Simulation summary

Calculations on Cu (fcc) sigma-9 (221)[1-10] symmetric tilt boundary containing Co (area per solute atom of 0.77 nm²) with RPBE (remark: the same calculation in r2SCAN missed its lab check) yield a solute binding energy at the most stable site relative to a substitutional site in bulk Cu, negative if bound of 0.00 eV.